InAs(110)/PbF2(110) heterojunction
functional: r2SCAN+rVV10 with HSE06 band edges
valence offset (film less substrate): 3.28 eV
conduction offset (film less substrate): -1.86 eV

R3m GeTe(11-20) on Fd-3m La2Hf2O7(110)
functional: r2SCAN+rVV10 with HSE06 band edges
valence offset (film less substrate): 3.04 eV
conduction offset (film less substrate): -2.16 eV